Computed values

Q: What does r²SCAN+D4 give for the (100) surface of LaBiO2Te [#107] (8.1 Å film)?
A: The computed lowest direct bandgap is 1.804 eV.

Task: estimate the r²SCAN+rVV10 result for the (100) surface of Co3Ga [#139] (5.4 Å film).
Answer: computed band gap 0.00 eV

Q: What does HSE06 give for the (100) surface of K2CdCl4 [#12] (5.7 Å film)?
A: The surface energy per unit area is 0.22 J/m2.

Task: estimate the r²SCAN result for the (100) surface of Tl2PtCl5Br [#107] (13.8 Å film).
Answer: electron affinity 5.46 eV

Q: What does GGA-PBEsol give for the (11-20) surface of Ba2PtNi [R3m] (4.3 Å film)?
A: The vacuum work function is 2.74 eV.

Q: What does r²SCAN give for Se substituting for Sb in LaYSbBi [R3m] (1 in 7)?
A: The lattice parameter a is 4.534 Å, the lattice parameter c is 22.17 Å, the avg. dopant–NN distance (6 neighbors) is 3.156 Å and the per-atom volume change ΔV/V0 is -1.400 %.

Q: What does GGA-PBEsol give for YLuCl6 [Fm-3m]?
A: The ΔHf is -2.26 eV/atom.

Task: estimate the r²SCAN+D3(BJ) result for cadmium substituting for bismuth (next to 6 Te) in sulphotsumoite (Bi3Te2S) (4.17% Cd).
Answer: computed energy gap between occupied and unoccupied states 0.000 eV

Q: What does r²SCAN give for Y2Cu3GaGe4 [#115]?
A: The electronic density of states near the Fermi level (within about 0.4 eV) is 0.199 states/eV per atom.

Q: What does r²SCAN+SOC give for a neutral B interstitial in CaPtGa [P-6m2] (36-atom cell)?
A: The electronic density of states near the Fermi level (within about 0.4 eV) is 0.507 states/eV per atom.

Task: estimate the PET-MAD-S 1.6 (machine-learned potential) result for ordered Na0.25Li0.75PoSeS [#21].
Answer: frequency of the highest optical mode at Γ in the computed cell 264.2 cm-1 and mixing enthalpy with respect to I-4m2 NaPoSeS and I-4m2 LiPoSeS -0.102 meV atom⁻¹

Task: estimate the HSE06 result for a neutral hafnium vacancy (next to 12 Al, 1 Hf and 3 Sc) in ScHf3Al8 [#156] (36-atom cell).
Answer: electronic density of states near the Fermi level (within about 0.4 eV) 0.293 states/eV per atom

Q: What does HSE06 give for the (110) surface of AuIn8 [#139] (13.9 Å film)?
A: The electronic density of states near the Fermi level (within about 0.2 eV) is 0.363 states/eV per atom.

Task: estimate the HSE06 result for the (101) surface of Ca4PtAu [#123] (8.1 Å film).
Answer: vacuum work function 2.81 eV

Q: What does mBEEF give for neutral antisite selenium on the cadmium sublattice (site 5 of 8) in ordered CdS0.25Se0.75 [#6] (32-atom cell, from the pure elements) (remark: doubtful: it includes the strain energy of another functional's geometry)?
A: The ΔEf is 3.36 eV.

Task: estimate the r²SCAN result for BaPtAuBi2 [#11].
Answer: lattice parameter a 5.032 Å, lattice constant b 4.962 Å, lattice parameter c 11.04 Å, D_calc 11.42 g/cm³, mean nearest-neighbour (NN) spacing 2.925 Å and β (conventional cell) 91.47 °